Simulation summary

DFT (PBEsol) predicts that Bi$_{Te}$ in tetragonal MnZn$_3$Te$_4$ [P$\bar{4}$2m] (substituted fraction x = 1/16) has a total magnetic moment per cell of 1 Bohr magnetons and a maximum local spin moment of 4.205 Bohr magnetons.
DFT (r2SCAN) predicts that a neutral Zn-on-Al antisite in Ca5Zn2Al [Fmmm] (32-atom cell) has a DOS near E$_F$ (about ±0.4 eV) of 0.791 states/eV per atom.
optPBE-vdW predicts that tetragonal Zr$_4$CoPd [P4/mcc] (remark: doubtful: it includes the strain energy of another functional's geometry) has a ΔE$_f$ of -0.39 eV atom⁻¹.
HSE06+D3(BJ) gives Bi$_{Se}$ in trigonal NbSn$_4$S$_8$Se$_2$ [P$\bar{3}$m1] (substituted fraction x = 1/6) (remark: doubtful: the cells may differ in a second way, such as a distortion that only some of them made, so their differences needn't come from the stated change) a DOS near E$_F$ (about ±0.4 eV) of 0.100 states/eV per atom.
PET-OMat-S (machine-learned potential) predicts that Br substituting for Se in BaYAgS2Se [Cmcm] (1 in 6) has a substitution energy E$_{sub}$ of 0.40 eV.
hybrid DFT (HSE06) predicts that monoclinic ZnCd$_3$Si$_4$As$_8$ [C2] has a calculated bandgap of 1.50 eV.
MACE-MPA-0 (machine-learned potential) gives trigonal VSn$_3$Se$_8$ [P$\bar{3}$m1] (remark: doubtful: it includes the strain energy of another functional's geometry) an energy of mixing ΔE$_{mix}$ (reference states: SnSe$_2$ and VSe$_2$, both in space group P$\bar{3}$m1) of 37.94 meV per atom.
DFT (r2SCAN) predicts that tetragonal Fe$_3$AlSi$_2$ [P4/mmm] has a unit-cell edge length a of 2.758 Å, a lattice parameter c of 8.313 Å, a density of 6.584 g/cm^3, an average nearest-neighbor distance of 2.361 Å and a minimum interatomic distance of 2.328 Å.
hybrid DFT (HSE06) predicts that a (001)-oriented surface of tetragonal AuCu$_2$ [I4$_1$/amd] (23.0 Å slab) has an E$_{vac}$ − E$_F$ of 4.61 eV.
HSE06+D3 predicts that Bi3SbSe8 [P1] has a calculated bandgap of 1.17 eV.
DFT (PBEsol) gives P substituting for O in Ca4IrO6 [R-3c] (4.17% P) a total magnetic moment per cell of 1 Bohr magnetons and a maximum local spin moment of 0.282 Bohr magnetons.
EAM (force field) predicts that rhombohedral Pt$_4$Au$_3$ [R$\bar{3}$m] has a B$_0$ of 197 GPa.
hybrid DFT (HSE06) gives a (110)-oriented surface of tetragonal MgTi$_4$Rh$_5$ [P4/mmm] (6.6 Å slab) a calculated bandgap of 0.00 eV.
DFT-LDA predicts that a 2D sheet of monoclinic CoTeI [C2/m] (N = 2 layers) has a calculated bandgap of 0.25 eV.
r²SCAN+SOC predicts that Mg$_{Ag}$ (q = 0) (site 3 of 3) in monoclinic MgAg$_3$ [C2/m] (supercell size: 32 atoms) has a DOS near E$_F$ (about ±0.4 eV) of 0.264 states/eV per atom.
DFT (r2SCAN) gives SrCdH4F8 [F222] a threshold energy for strong absorption (10 per micrometer) of 7.544 eV, an optical reflectance for 589 nm light of 3.020 %, a n(589 nm) of 1.421, an extinction coefficient k at 589 nm of 0.000, a n(193 nm) of 1.545 and an extinction coefficient k at 193 nm of 0.000.